{"formula": "MgZnSe₂", "sg": "P4̄m2, tetragonal", "case": "Cu_Mg, ordered alloy", "xc": "r²SCAN+rVV10", "shortest Cu–Se separation, defect charge +1 [angstrom]": 2.41, "Cu displacement from the ideal lattice site, charge state +1 [angstrom]": 0.01, "shortest Cu–Se separation, defect charge 0 [angstrom]": 2.42, "Cu displacement from the ideal lattice site, charge state 0 [angstrom]": 0.02, "shortest Cu–Se separation, defect charge -1 [angstrom]": 2.43, "Cu displacement from the ideal lattice site, charge state -1 [angstrom]": 0.01}